Calculated properties

Formula & Symmetry & System & Functional & Remark & Result \\
\hline
hydrogen-terminated 4H-SiC(000$\bar{1}$) with one C-H bond per top-layer C atom & - & etch step (*Si)3CH + HCl(g) → (*Si)2CH2 + *SiCl (HCl breaking the C-Si back bond), supercell cross-section 0.98 nm² & rev-vdW-DF2//r2SCAN+rVV10 & not checked against measurements; on the hexagonally stacked one of this polytype's two terraces & E$_{ads}$ of the reactant (negative if bound) -0.15 eV \\
amorphous HfO2 with 6.7 OH per nm² & - & full inhibitor layer of diethyl disulfide (bound by Et2S2 → Et2S2*), 1.19 nm² cell, 0.8 molecules per nm² & transition-state theory on r2SCAN+rVV10 & this method missed its lab check on layers' densities and losses; one more molecule would fit; one patch of a glass that a learned potential made; this layer may not form & log10 k$_{des}$ (k$_{des}$ in s⁻¹) for desorption of the intact molecule at 150 °C 3.6; log10 k$_{des}$ (k$_{des}$ in s⁻¹) for desorption of the intact molecule at 250 °C 6.3; log10 k$_{des}$ (k$_{des}$ in s⁻¹) for desorption of the intact molecule at 350 °C 8.0; log10 k$_{des}$ (k$_{des}$ in s⁻¹) for desorption of the intact molecule at 450 °C 9.3 \\
Lu$_2$MgGe$_2$ & P4/mbm, no. 127 & r2SCAN-relaxed structure & PBEsol + Boltzmann transport with a constant mean free path & the same calculation in r2SCAN missed its lab check & apparent Hall density at T = 295 K based on the magnitude of the average R$_H$ 1.39 ×10²² cm⁻³; μ$_H$/λ at 295 K (mean free path λ in nm) 1.53 cm² V⁻¹ s⁻¹ \\
Si-N bond-breaking reaction in wet etching of silicon nitride by aqueous F⁻ (cluster model Si(NH$_2$)(OH)$_2$-NHSiH$_3$) & - & extra explicit waters: 3, etchant: 1 M, mechanism: associative & r2SCAN-D4/SMD//B3LYP-D4 & this method missed its lab check; ωB97M-V's Si-N barriers are far below those from measured etch rates & largest free energy barrier at 25 °C measured from the reactants or any preceding minimum 54.2 kJ/mol; log10 of the Eyring rate constant per bond (s⁻¹) at 25 °C and 1 M etchant 3.3 \\
ZnEt2 adsorbed on bare MgO(100) & - & molecular adsorbate, areal density 0.71 nm⁻² & r2SCAN+rVV10 & - & closest bonding distance of adsorbate Zn to surface O 2.12 angstrom; largest Δr(Zn–C) upon adsorption 0.053 angstrom \\
the gas-phase ligand exchange SiH(CH3)3 + Zn(C2H5)2 → SiH(CH2CH3)(CH3)2 + Zn(C2H5)(CH3) & - & - & transition-state theory with Eckart tunneling on r2SCAN-D4//ωB97X-D3(BJ) & not checked against measurements & common logarithm of the high-pressure limiting rate coefficient in cm³ molecule⁻¹ s⁻¹ at 100 °C -40.6; common logarithm of the high-pressure limiting rate coefficient in cm³ molecule⁻¹ s⁻¹ at 200 °C -35.3; common logarithm of the high-pressure limiting rate coefficient in cm³ molecule⁻¹ s⁻¹ at 300 °C -31.8; common logarithm of the high-pressure limiting rate coefficient in cm³ molecule⁻¹ s⁻¹ at 400 °C -29.3 \\
gas-phase dissociative electron attachment e⁻ + AlCl3(PMe3) → AlCl2(PMe3) + Cl⁻ & - & - & B2GP-PLYP-D3(BJ)//ωB97X-D3(BJ) & not checked against measurements & thermodynamic threshold (T = 0 K) 1.77 eV \\
Cu & Fm-3m & Si on Cu's site next to a vacancy of Cu, in the lowest form on its migration path & r2SCAN & a rival form or path lies close; the same calculation in PBEsol missed its lab check & lowest principal elastic dipole moment (positive sign: defect expands the lattice) -4.3 eV; second-largest principal component of the elastic dipole tensor (positive if the defect expands the lattice) -3.9 eV; elastic dipole tensor, max. principal value (> 0 for expansion) -3.1 eV \\
SrRuO$_3$(001)/wz-AlN(0001)/SrRuO$_3$(001) heterostructure in short circuit with RuO$_2$ electrode termination at both interfaces & - & 8 cation planes thick, cubic perovskite SrRuO3 strained to fit the film, single domain, planes counted from the interface that the polarization points away from & r2SCAN+rVV10 & not checked against measurements; an electrode reconstructed; an interface reacted & mean QTAIM charge of the cations in cation plane 1 2.42 e; mean QTAIM charge of the cations in cation plane 2 2.40 e; mean QTAIM charge of the cations in cation plane 3 2.40 e; mean QTAIM charge of the cations in cation plane 4 2.40 e; mean QTAIM charge of the cations in cation plane 5 2.40 e; mean QTAIM charge of the cations in cation plane 6 2.40 e \\
amorphous In-Ga oxide (In:Ga = 2:1) & - & Ga atom (bonded to 5 O at 1.92 to 1.97 Å), defect-free, quenched sample 1 & r2SCAN & such values missed their lab check; a learned potential made the glass & C_Q(⁷¹Ga) 21.2 MHz; quadrupolar asymmetry 0.32 \\
the aqueous cleavage of the Si-Ge bond of SiH(SiH3)2-GeH3 (a cluster model of SiGe) by HF2⁻ & - & 3 further explicit waters, etchant at 1 mol/L, associative path & ωB97M-V/SMD//B3LYP-D4 & this method missed its lab check & electronic energy of the pre-reaction complex with respect to the separated reactants -21.9 kJ/mol; ΔE$_{elec}$ of TS1 (Si-F formation) vs. separated reactants 4.1 kJ/mol; electronic energy of the intermediate (IM, adduct) relative to the separated-reactant asymptote 2.5 kJ/mol; electronic energy of TS2 (Si–Ge bond cleavage and 2 H transfers) relative to separated reactants 65.7 kJ/mol; ΔE$_{el}$(separated reactants → product complex) -87.2 kJ/mol \\
gaseous PI3 & - & name: phosphorus triiodide & ωB97M-V//ωB97X-D3(BJ) & - & P 3p component of the MO hosting the attached electron after geometry relaxation of the anion 49 %; I 5p component of the MO hosting the attached electron after geometry relaxation of the anion 45 %; rms radius of the added electron's orbital at the anion equilibrium geometry 2.4 angstrom \\
Mo_Si in CoSi(100) (Co/Si-terminated, site depth 0.6 Å) & - & - & rev-vdW-DF2 & this method missed its lab check on pure metals & E$_{seg}$ (vs. equivalent site 4.4 Å deep, negative when this site is preferred) -0.44 eV \\
second intermediate in the aqueous cleavage of the Sn-O bond of Sn(OH)3-OGa(OH)2(H2O) (a cluster model of an oxide of In, Ga, Zn or Sn, such as IGZO or ITO) by H2O2 (keeping its O-O bond) & - & 3 further explicit waters, etchant at 1 mol/L, a path on which the metal first binds the new group; at this point: with the bond whole and a new group other than water on the metal & ωB97M-V/SMD//B3LYP-D4 & - & WBI of the Sn–O bond to the leaving group 0.41; partial charge on the central Sn from IAO population analysis 1.96 e; q$_{IAO}$(leaving O) -0.84 e \\
amorphous gallium-zinc oxide (1:1 Ga:Zn) & - & O atom (neighbours Ga at 1.84 Å (which has 3 O), Zn at 1.90 Å (4 O), Zn at 1.94 Å (4 O); 5.69 Å from the defect) at an O vacancy holding one H (charge 0; as H on metal; the missing O was bonded to 1 Ga and 3 Zn; nearest metals Zn at 1.7 Å, Zn at 2.0 Å, Ga at 2.2 Å, Zn at 2.3 Å and Ga at 3.3 Å) & LAK on r2SCAN geometries & not checked against measurements; a learned potential made the glass; this form is never the stable one in HSE06 & ¹⁷O isotropic hfcc -51.9 MHz; ¹⁷O hyperfine tensor eigenvalue closest to zero -40.9 MHz; principal ¹⁷O HFCC (middle in magnitude) -41.2 MHz; principal value of A(¹⁷O) with the largest magnitude -73.7 MHz \\
gas-phase dissociative electron attachment e⁻ + Al(MeCp)Me2 → AlMe2 + MeCp⁻ & - & - & B2GP-PLYP-D3(BJ)//ωB97X-D3(BJ) & not checked against measurements & thermodynamic threshold (T = 0 K) 1.68 eV \\
Al$_{0.67}$Sc$_{0.33}$N:Y (8.33 cat%), layered hexagonal structure with the layers fixed flat & - & ε$_{xx}$ = ε$_{yy}$ = 0% referred to the wurtzite phase's (0001) plane, one SQS realization, Al$_{28}$Sc$_{16}$Y$_4$N$_{48}$ & HSE06 on r2SCAN+rVV10 geometries & this method missed its lab check & theoretical energy band gap (counting any defect levels) 2.18 eV \\
wurtzite AlN(0001) capacitor with short-circuited Ta(111) electrodes & - & film: 8 cation layers, single domain, electrodes: BCC Ta strained to film, interfaces: abrupt & LDA on r2SCAN+rVV10 geometries & the same calculation in r2SCAN+rVV10 missed its lab check; an electrode reconstructed; includes any change in the interface's bonding & Δφ$_{Bn}$ on switching P from pointing toward the electrode to pointing away from it -0.03 eV \\
reaction Ti(CH3)2Cp2* → Ti(cyclo[CCHCHCHCH])(CH3)2(Cp)* + H* on Si-terminated C54-TiSi2(111) precovered with 17.6 Ti per nm² & - & cell cross-section 1.82 nm^2 & harmonic transition-state theory on r2SCAN+rVV10//rev-vdW-DF2 & the same calculation in rev-vdW-DF2 missed its lab check on clean surfaces' barriers; the program warned about an electronic state; it may split as it lands; may include the slab's own magnetism; the barrier may be too low, as DFT didn't follow the whole path; may be too fast, as any rise to the separated fragments isn't counted & base-10 logarithm of the forward reaction rate constant in s⁻¹ at 200 °C 13.0; base-10 logarithm of the forward reaction rate constant in s⁻¹ at 300 °C 13.1; base-10 logarithm of the forward reaction rate constant in s⁻¹ at 400 °C 13.1 \\
bare Co(0001) substrate & - & ordered monolayer of the amine C18H39N (R-NH2 → RNH2*, R = octadecyl), 4.76 molecules/nm², 1 per cell & rev-vdW-DF2 & this kind of calculation missed its lab check & monolayer thickness (top atom of the uncoated surface to top atom of the molecules, excluding H) 21.3 angstrom \\
initially bare Ru(0001), after adsorbing 11.9 S per nm² & - & reaction S(g) → S(surface), 0.76 nm² cell & RPBE//r2SCAN+rVV10 & r2SCAN+rVV10 missed its lab check; a rebuilt layer, which a real surface needn't reach & mean reaction energy between zero coverage and this coverage -4.09 eV \\
non-crystalline In–Ga–Zn oxide with [In]:[Ga]:[Zn] = 5:1:6 & - & In atom (with a share of the trapped electrons; neighbours O at 2.15, 2.19, 2.30 and 2.46 Å; nearest metal Zn at 2.64 Å; 4.89 Å from the defect) at interstitial H (charge -1; as a hydroxyl; nearest metals Zn at 2.1 Å, In at 2.4 Å, Zn at 2.5 Å, Zn at 2.6 Å and Zn at 2.9 Å) & r2SCAN & not checked against measurements; a learned potential made the glass; the structure isn't a minimum in HSE06; it may ionize in a larger cell; metals trap two of the electrons, and in HSE06 such forms are almost never as stable as charge +1; includes a lasting rearrangement of the glass; without the cell's charged background, about 0.2 eV higher per unit of positive charge; with the core hole its sign may differ & In 1s binding energy shift in the initial-state approximation, relative to the In mean in the pristine film 0.00 eV; defect-induced initial-state shift in the In 1s binding energy of the same atom -0.08 eV \\
amorphous In-Zn oxide (In:Zn = 2:1) & - & In atom (bonded to 6 O at 2.10 to 2.62 Å), defect-free, quenched sample 1 & HSE06 on r2SCAN geometries & such values missed their lab check, which had only other elements; a learned potential made the glass; the sign means little, as η is near 1 & ¹¹⁵In quadrupolar coupling constant C_Q 209 MHz \\
polar orthorhombic (Pca21) HfO$_2$ with Ti on 6.25% of the cation sites & - & (111) film, -3% biaxial strain, Hf$_{30}$Ti$_2$O$_{64}$ SQS cell, homogeneous polarization switching with polar and spacer layers interchanged & r2SCAN+rVV10 & - & average displacement of the anions with respect to the cations 0.616 angstrom; anion effective charge Z$_{eff}$ averaged over its displacement -1.97 e \\
InSe/α-In$_2$Se$_3$ heterostructure (monolayer on polar monolayer) & - & 1×1 InSe overlayer on the sixfold side of a 1×1 polar layer strained to match it, polarization directed away from the overlayer & rev-vdW-DF2 with spin-orbit coupling & not checked against measurements & valence band edge E$_v$ relative to the upper vacuum level (at fractional position 0.27 along the line from Γ to K) -5.931 eV; share of the VBM partial charge density in layer 1 from the bottom 25 %; share of the VBM partial charge density in layer 2 from the bottom 75 %; Γ-valley conduction band edge E$_c$ relative to the vacuum level on the upper side -5.475 eV; fraction of the CBM state localized on layer 1 from the bottom 78 %; fraction of the CBM state localized on layer 2 from the bottom 22 % \\
amorphous gallium-zinc oxide (1:2 Ga:Zn) & - & Ga atom (bonded to 4 O at 1.82 to 1.91 Å), defect-free, melt-quenched sample 2 & LAK on r2SCAN geometries & such values missed their lab check; a learned potential made the glass & C_Q(⁷¹Ga) 22.9 MHz \\
amorphous InGaZnO4 & - & In atom (bonded to 5 O; 3.78 Å from the defect) at an O vacancy holding one H (charge +1; as H on metal; the missing O was bonded to 2 In and 1 Ga; nearest metals Ga at 1.9 Å, In at 2.1 Å, In at 2.7 Å, In at 3.5 Å and In at 3.6 Å) & HSE06 on r2SCAN geometries & such values missed their lab check, which had only other elements; a learned potential made the glass; the sign means little, as η is near 1 & ¹¹⁵In quadrupolar coupling constant C_Q -91 MHz \\
CH$_4$ adsorbed on Mo(321) already carrying 5.4 C adatoms per square nanometre & - & cell cross-section 1.11 nm^2 & rev-vdW-DF2 & the surface itself rearranges; the layer rearranges into a lower form than its reference; the layer has a lower arrangement that the search missed & shortest interfacial C–Mo bond, adsorbate C to surface Mo 2.55 angstrom; longest carbon-hydrogen bond length in the adsorbate 1.12 angstrom \\
borophosphosilicate glass with three B and two P to 14 Si (modelled as Si28B6P4O75) & - & reaction Si-O + H2O → Si-OH + H-O of one molecule with one Si-O bond, at one 1.65 Å bond picked for a low product, with the attacked Si bonded to 4 O, and the leaving O to 1 P and 1 Si at an angle of 137° to the bond, before the molecule comes & r2SCAN+rVV10 & the glass is a bond-switching model & Bader effective charge of the Si being attacked 3.27 e; AIM charge on the departing oxygen atom -1.59 e \\
cubic BAs & - & germanium replacing arsenic (GeAs) & HSE06 & not checked against measurements & maximum stable charge state, q$_{max}$ 0.00 e; minimum stable charge state -1 e \\
Pca2_1 Hf$_{0.5}$Zr$_{0.5}$O$_2$ (001) slab in vacuum (2 cation layers) & - & polar c axis, alternating Hf/Zr planes, 1 × (F⁻ added to the positive face, O → F on the negative face) per 26 Å² surface cell & r2SCAN+rVV10 & not checked against measurements; it may have no barrier to the lower form; only metastable & avg. F bond length (F CN = 2, negative polar face) 2.11 angstrom; mean QTAIM charge of F coordinated by 2 cations at the negative-polarization surface -0.75 e; avg. O bond length (O CN = 2, negative polar face) 1.98 angstrom; mean QTAIM charge of O coordinated by 2 cations at the negative-polarization surface -1.19 e; avg. O bond length (O CN = 3, negative polar face) 2.13 angstrom; mean QTAIM charge of O coordinated by 3 cations at the negative-polarization surface -1.33 e \\
P + Ni system (two neutral atoms in free space) & - & screened-to-unscreened ratio of the internuclear potential, for the lowest state found & scalar-relativistic r2SCAN & not checked against measurements & screening function at r = 1.8 Å -0.000652 \\